First-principles data

At the DFT-PBEsol level, SrAgCu₂ (space group R3̄m) shows a product of resistivity and electron mean free path, averaged over directions of 13.24 10⁻¹⁶ Ω m², a product of resistivity and electron mean free path in the ab plane of 11.08 10⁻¹⁶ Ω m², a product of resistivity and electron mean free path along the c direction of 21.71 10⁻¹⁶ Ω m², a Poisson's ratio (Voigt–Reuss–Hill average) of 0.334, a vL (polycrystal) of 3.643 km s⁻¹ and an aggregate shear-wave velocity VS of 1.818 km s⁻¹. At the DFT-PBEsol level, AgAuTe₂ (space group P3m1) shows a product of resistivity and electron mean free path, averaged over directions of 14.20 10⁻¹⁶ Ω m², a product of resistivity and electron mean free path in the ab plane of 13.04 10⁻¹⁶ Ω m², a product of resistivity and electron mean free path along the c direction of 17.28 10⁻¹⁶ Ω m² and a Poisson's ratio (Voigt–Reuss–Hill average) of 0.459.